Simulation summary

ordered Ta0.5Nb0.5O2 (P21), carriers: electrons, per-atom: 0.1 by DFT-PBEsol → SC transition temperature (electron-doped, 0.1 e⁻/atom) 20.0 K, superconducting transition temperature from anisotropic theory with 0.1 added electrons per atom 22.5 K, λ_ep (electron-doped, 0.1 e⁻/atom) 1.04, logarithmically averaged phonon energy ħω_log with 0.1 added electrons per atom 23.1 meV
gallium arsenide (GaAs), carriers: electrons, per-atom: 0.1 by DFT-PBEsol → SC transition temperature (electron-doped, 0.1 e⁻/atom) 2.4 K, superconducting transition temperature from anisotropic theory with 0.1 added electrons per atom 2.5 K, λ_ep (electron-doped, 0.1 e⁻/atom) 0.62, logarithmically averaged phonon energy ħω_log with 0.1 added electrons per atom 9.4 meV
Sr2AuBi (Fm-3m), carriers: electrons, per-atom: 0.1 by DFT-PBEsol → SC transition temperature (electron-doped, 0.1 e⁻/atom) 0.5 K, superconducting transition temperature from anisotropic theory with 0.1 added electrons per atom 0.6 K, λ_ep (electron-doped, 0.1 e⁻/atom) 0.47, logarithmically averaged phonon energy ħω_log with 0.1 added electrons per atom 5.6 meV